Simulation summary

| compound | space group | case | theory | result |
|---|---|---|---|---|
| MnP-type NiSi(100) surface | - | 7.7 Å film | DFT (PBE) | D(E) averaged from about 0.2 eV below to about 0.2 eV above EF 0.581 states/eV per atom |
| hcp La(0001) surface | - | 8.9 Å film | DFT (PBEsol) | surface energy σ 0.87 J/m² |
| Sn2SSe3 | Pc | sheet, 1 layer | HSE06@PBE | computed direct gap Eg,dir 1.653 eV |
| rhombohedral GeC(11-20) surface | R-3m, rhombohedral | 6.5 Å film | DFT (PBE) | surface energy σ 1.29 J/m² |